DFT results

Formula & Case & Theory & Result \\
\hline
gaseous Cu(nacnac)(NCMe) & name: (acetonitrile)(N,N'-dimethyl-2,4-pentanediiminato)copper & ωB97X-D3(BJ) & Hirshfeld charge q(Cu) 0.44 e; Hirshfeld charge on the N,N'-dimethyl-2,4-pentanediiminato ligand -0.34 e; Hirshfeld charge on the acetonitrile ligand -0.10 e \\
gaseous Cu(OH)(iPr-amd)⁻ & singlet, rearranged, anion of: (N,N'-diisopropylacetamidinato)(hydroxo)copper & ωB97X-D3(BJ) & Hirshfeld charge q(Cu) 0.24 e \\
gaseous Cu(hfac)2⁻ & singlet, anion of: bis(hexafluoroacetylacetonato)copper & ωB97X-D3(BJ) & Hirshfeld charge q(Cu) 0.38 e; Hirshfeld charge on each hexafluoroacetylacetonato ligand -0.69 e \\